Simulation summary

1. Ca$_4$La$_4$IrPd$_{31}$Al$_8$ [Pmmm, #47]: r2SCAN G 49 GPa, Young modulus 129 GPa
2. Cs$_3$K(TeO$_3$)$_2$(01-11) [P321, #150], against: Si: r2SCAN+rVV10 (remark: about 0.6 eV more on a face of like energy) ionization potential (semilocal DFT) 4.36 eV, E$_{vac}$ − E$_{CBM}$ (semilocal DFT) 0.53 eV